DFT results

With DFT-r2SCAN, we obtain for Sr4MgRe2O12 in R-3m, No. 166 a mean Bader charge on strontium atoms of 1.66 e, a mean Bader charge on magnesium atoms of 1.76 e, a mean Bader charge on rhenium atoms of 3.10 e and a mean Bader charge on oxygen atoms of -1.22 e.
Calculations on Li2LaCeO2Se2 in P4mm, No. 99 with DFT-r2SCAN yield an absolute value of eQV_zz/h at the lanthanum nucleus of 47.0 MHz, a highest-frequency La NQR line of 10.1 MHz, a Vzz(O) of -0.59 ×10²¹ V/m², a η of the EFG at O of 0.51, an absolute value of eQV_zz/h at the oxygen nucleus of 0.362 MHz and a highest-frequency O NQR line of 0.104 MHz.
With DFT-r2SCAN, we obtain for Rb2GeW3O12 in C2 an effective mass of electrons of 4.10 m₀.
Calculations on Ca2GaBiAs in P2_1/m, No. 11 with r²SCAN+rVV10 yield an average Bader volume of Ca of 15.6 Å3, an average Bader volume of Ga of 25.4 Å3, an average Bader volume of Bi of 47.8 Å3 and an average Bader volume of As of 37.1 Å3.
Calculations on HfTi2Ga4 in I4/mmm with DFT-r2SCAN yield a bulk modulus of 126 GPa.
With DFT-r2SCAN, we obtain for Mg5Pd4Cu in P4/mmm a ħω_p (intraband, unscreened) of 6.81 eV, a smallest eigenvalue of the unscreened plasma frequency tensor of 6.52 eV, an energy of the lowest plasmon mode of 12.21 eV, a −Re(ε)/Im(ε) at a wavelength of 633 nm of 1.5, a fraction of incident sunlight absorbed by an opaque specimen of 22 % and a visible transmittance T_vis at a film thickness of 10 nm of 43 %.
With DFT-r2SCAN, we obtain for Sc2Pd2Si in C2/c, No. 15 an optical absorption per unit volume of a small spherical particle in water between 400 and 700 nm of 19 μm²/μm³ and an optical absorption per unit volume of a small spherical particle in water between 700 and 1350 nm of 4.9 μm²/μm³.
With DFT-r2SCAN, we obtain for TiPtCu2Zn in P2_1/m, No. 11 a partial DOS of Ti 3d states at EF per eV and Ti atom of 0.99, a partial DOS of Pt 5d states at EF per eV and Pt atom of 0.18, a partial DOS of Cu 3d states at EF per eV and Cu atom of 0.092 and a partial DOS of Zn 3d states at EF per eV and Zn atom of 0.010.